a-HfO₂ slab with 6.7 surface OH per nm², full inhibitor layer of benzoic acid (bound by PhCOOH + OH* → C7H5O2* + H2O), 1.19 nm² cell, 5.0 molecules per nm² | r2SCAN+rVV10 (remark: one patch of a glass that a learned potential made) | highest occupied level of the slab relative to vacuum -5.00 eV | lowest unoccupied eigenvalue of the slab, aligned to the vacuum level -1.75 eV